First-principles data

bare Co(0001) slab, surface Co atom (bonded to 9 Co, and to N of the adsorbate; 0.3 Å above the adsorbate-free surface's top heavy atom) beside intact adsorbed NEt3, 1.19 nm⁻² coverage
functional: r2SCAN ΔSCF on r2SCAN+rVV10 geometries
remark: its lab check passed, but had no case like this; its calibration, in a metal, may not carry over; about the mean of a spin-split line
E_B(Co 2p3/2) (E_F = 0, calibrated to one experimental line): 778.26 eV